Simulation summary

According to HSE06, Nb on Mg's site in MgZn3Se4 in P-43m (an ordered alloy) has a dNN(Nb–Se) at q = 0 of 2.56 angstrom and a displacement of Nb from the lattice site in charge state 0 of 0.23 angstrom.